Calculated properties

Co1 H6 Li1 Na2 (Fm-3m), (110) facet, 4.9 Å thick film by LDA (remark: doubtful: it includes the strain energy of another functional's geometry) -> surface energy 0.69 J/m²
B2 Ir1 La2 N2 Rh1 (P-4m2), (001) facet, 7.5 Å thick film by optB88-vdW -> density of states within about 0.2 eV of the Fermi level 0.304 states/eV per atom
Co6Zn2CdSi3 (Cmmm) by HSE06 -> density of states within about 0.4 eV of the Fermi level 0.320 states/eV per atom, shear modulus (Hill average) 101.1 GPa, Young's modulus (Hill average) 257.4 GPa, highest zone-centre vibration of the computed cell 422.9 cm⁻¹, Poisson's ratio (Hill average) 0.273, longitudinal speed of sound in a polycrystal 6.246 km/s
Al5 As4 Sb1 (C2/m) by AM05 -> density of states within about 0.4 eV of the Fermi level 0.333 states/eV per atom